DFT results

r2SCAN+rVV10 predicts that P4/mcc NbTe4(110) on F-43m BAs(110) (remark: this method failed a lab check: work of separation) has a work of separation of 0.89 J/m².
DFT-r2SCAN predicts that Pt5Ga3 deposited on 6H-SiC(0001) has an interface energy of 0.79 J/m².
r2SCAN with HSE06 band edges gives W3Nb on amorphous HfO2 (remark: a learned potential made the glass; doubtful) a hole barrier of 4.094 eV.
r2SCAN with HSE06 band edges predicts that Lu5Si3 deposited on silicon(111), with segregated Zr (remark: this method failed its lab check) has an electron barrier of 0.28 eV and a hole barrier of 0.84 eV.
r2SCAN with HSE06 band edges predicts that gadolinium disilicide deposited on cadmium selenide (0001) (remark: this method failed its lab check; 4f levels left out) has an electron barrier of -0.29 eV and a hole barrier of 1.70 eV.
r2SCAN+rVV10 with HSE06 band edges gives a TmIn3(111) contact to rhombohedral molybdenum disulfide (0001) (remark: this method failed a lab check: a barrier's change between two metals on one substrate; 4f levels left out) an electron barrier of 0.37 eV and a hole barrier of 1.04 eV.
r2SCAN with HSE06 band edges predicts that LaTe on ZnO(0001) (remark: this method failed its lab check) has an electron barrier of -1.16 eV and a hole barrier of 3.66 eV.
r2SCAN+rVV10 predicts that a LiTl(110)/zinc tin arsenide (110) junction has a shortest distance across of 2.51 Å and an interface dipole of -0.86 eV.